First-principles data

When the etch step (*Si)SiBr3 + Br2(g) → *SiBr + SiBr4(g) (Br2 breaking the last Si-Si back bond; once the site has reacted with 2 HBr) on Si(100)-(2×1), with one H on each dimer atom (1.18 nm² cell) is calculated with HSE06-D3(BJ)//r2SCAN+rVV10 (remark: not checked against measurements), the reactant adsorption energy (negative if bound) is -0.40 eV. We ran RPBE//r2SCAN+rVV10 on the reaction SiF4(g) → SiF3* + F* (dissociative adsorption) at two neighbouring top atoms (bare C and bare C) on otherwise H-covered 4H-SiC(000-1) (lateral cell area of 0.98 nm²) (remark: not checked against measurements) and found that its adsorption energy before reaction (negative if bound) is 0.16 eV and its ΔE_rxn from the separated reactants to the product is -1.14 eV. When the reaction N-Si(SiCl3)(NH2)2* + NH3 → N-Si(NH2)3* + SiHCl3 (co-reactant's ligand exchange; following N-H* + Si2Cl6 → N-Si(SiCl3)Cl2* + HCl and then N-Si(SiCl3)Cl2* + NH3 → N-Si(SiCl3)Cl(NH2)* + HCl and then N-Si(SiCl3)Cl(NH2)* + NH3 → N-Si(SiCl3)(NH2)2* + HCl; the grafted Si is bonded to one NH of the surface; SiCl3 = trichlorosilyl) on β-Si3N4(0001) functionalized with 6.0 NH2 and 6.0 NH per square nanometer (lateral cell size 1.50 nm²) is calculated with rev-vdW-DF2//r2SCAN+rVV10 (remark: not checked against measurements), the reactant adsorption energy (negative if bound) is -0.40 eV, the reaction energy from separated reactants to separated products is -0.22 eV, the net energy change for adsorption plus surface reaction, starting from separated reactants and excluding product desorption is -0.82 eV and the energy cost of releasing the product molecule from the surface into the gas phase is 0.60 eV. When the reaction N-H* + GaMe3 → N-GaMe2* + CH4 (first ligand exchange) on (101)-oriented alpha-cristobalite SiO2 with a surface concentration of 4.9 NH2/nm2 (lateral cell size 1.63 nm²) is calculated with r2SCAN+rVV10 (remark: not checked against measurements; the surface is metastable, as it has a lower form), the reactant adsorption energy (negative if bound) is -1.12 eV, the reaction energy from separated reactants to separated products is -1.15 eV, the E_rxn at the preferred site among those considered (non-interacting reactants to non-interacting products) is -1.42 eV, the net energy change for adsorption plus surface reaction, starting from separated reactants and excluding product desorption is -1.37 eV and the energy cost of releasing the product molecule from the surface into the gas phase is 0.22 eV. When the reaction O-H* + Ge(NMe2)4 → O-Ge(NMe2)3* + HNMe2 (first ligand exchange) on hydroxylated α-Al2O3(0001) slab carrying 15.3 bridging OH groups per square nanometre (lateral cell size 1.37 nm²) is calculated with r2SCAN+rVV10 (remark: not checked against measurements), the reactant adsorption energy (negative if bound) is -1.07 eV, the reaction energy from separated reactants to separated products is -0.68 eV, the E_rxn at the preferred site among those considered (non-interacting reactants to non-interacting products) is -0.77 eV, the net energy change for adsorption plus surface reaction, starting from separated reactants and excluding product desorption is -1.19 eV and the energy cost of releasing the product molecule from the surface into the gas phase is 0.51 eV. We ran r2SCAN+rVV10 on the reaction O-H* + InCl3 → O-InCl2* + HCl (first ligand exchange) on hydroxylated monoclinic HfO2 (-111) with terminal and bridging OH densities of 2.3 and 2.3 nm⁻² respectively (lateral cell size 1.31 nm²) (remark: not checked against measurements) and found that its reactant adsorption energy (negative if bound) is -2.92 eV, its reaction energy from separated reactants to separated products is -0.69 eV, its E_rxn at the preferred site among those considered (non-interacting reactants to non-interacting products) is -0.99 eV, its net energy change for adsorption plus surface reaction, starting from separated reactants and excluding product desorption is -1.09 eV and its energy cost of releasing the product molecule from the surface into the gas phase is 0.40 eV. When the etch step (*Ge)(*GeH)2Ge(OH) + HF(g) → (*GeH)2GeF(OH) + *GeH (HF breaking the Ge-Ge back bond) on H-terminated Ge(110) (one H per surface Ge atom) (1.36 nm² slab model) is calculated with RPBE//r2SCAN+rVV10 (remark: not checked against measurements), the reactant adsorption energy (negative if bound) is -0.30 eV and the reaction energy ΔEr (product relative to isolated reactants) is 0.12 eV. We ran r2SCAN+rVV10 on the reaction OH* + N2H4 → NHNH2* + H2O (surface group's replacement) on β-phase Ga2O3(010) surface after hydroxylation, with areal densities of 5.8 nm⁻² for terminal OH and 5.8 nm⁻² for bridging OH (lateral cell area of 1.37 nm²) (remark: not checked against measurements) and found that its adsorption energy before reaction (negative if bound) is -1.56 eV, its reaction energy from separated reactants to separated products is 0.64 eV, its energy change from the separated reactants to the separated products, at the energetically preferred site found is 0.12 eV, its E_rxn with the gaseous product still adsorbed, relative to the separated reactants is -0.42 eV and its E_des (product) is 1.06 eV. When the etch step (*N)(*O)2Si(NH2) + HF(g) → (*N)(*O)SiF(NH2) + *OH (HF breaking the Si-O back bond) on amorphous Si2N2O with 1.7 × 10¹⁴ NH2/cm², 3.4 × 10¹⁴ OH/cm² and 3.4 × 10¹⁴ NH/cm² (reacting Si: initial d(Si-O) = 1.63, 1.64 Å, d(Si-N) = 1.71, 1.72 Å, 1.63 Å bond broken, 1.18 nm² supercell) is calculated with RPBE//r2SCAN+rVV10 (remark: not checked against measurements; one patch of a glass that a learned potential made; one site of one small amorphous model; the surface is metastable, as it has a lower form), the reactant adsorption energy (negative if bound) is -0.61 eV and the reaction energy ΔE at the best site identified (product minus isolated reactants) is -0.09 eV. When the reaction Si2H6(g) + H* → SiH3* + SiH4(g) (exchange with a surface group; the molecule's Si atom gives one of its own H atoms to the leaving group, and takes the surface's) at a surface Sn atom next to Ge on H/Ge(001)-(2×1) (lateral cell area of 2.56 nm²) is calculated with ωB97M-V//r2SCAN+rVV10 with a CCSD(T) cluster correction (remark: not checked against measurements), the adsorption energy before reaction (negative if bound) is -0.46 eV, the reaction energy from separated reactants to separated products is -0.52 eV, the E_rxn with the gaseous product still adsorbed, relative to the separated reactants is -0.75 eV and the E_des (product) is 0.23 eV. When the reaction PH3(g) + Cl* → PH2* + HCl(g) (exchange with a surface group; the molecule's H atom bonds to the surface group's Cl atom, and the rest of the molecule stays on the surface) at a surface In atom on otherwise clean InSb(110) (a neighbouring Sb bears H, 1.80 nm² cell) is calculated with ωB97M-V//r2SCAN+rVV10 (remark: not checked against measurements), the adsorption energy before reaction (negative if bound) is -0.86 eV, the reaction energy from separated reactants to separated products is 1.04 eV, the energy change from the separated reactants to the separated products, at the energetically preferred site found is 0.76 eV, the E_rxn with the gaseous product still adsorbed, relative to the separated reactants is 0.57 eV and the E_des (product) is 0.47 eV. We ran HSE06-D3(BJ)//r2SCAN+rVV10 on the etch step *InF3 + HF(g) → *InF3-F + H (on 1 O) (HF splitting its H-F bond) on fluorinated cubic bixbyite In2O3(111) with F density 10.1 nm⁻² (at a site with one In that starts bonded to O at 2.09, O at 2.17, O at 2.29, F at 2.11, F at 2.16 and F at 2.24 Å, 1.78 nm² cell) (remark: not checked against measurements; the surface has many forms, and lower ones may exist) and found that its reactant adsorption energy (negative if bound) is -0.78 eV. We ran RPBE//r2SCAN+rVV10 on the reaction C3H8(g) → CH(CH3)2* + H* (dissociative adsorption; CH(CH3)2 goes to the In adatom and H to the N rest atom) at an adatom and the nearest rest atom (bare In and bare N) on clean InN(000-1)-2×2 with In adatoms (1.30 nm² cell) (remark: not checked against measurements) and found that its adsorption energy before reaction (negative if bound) is 0.24 eV and its ΔE_rxn from the separated reactants to the product is -1.65 eV.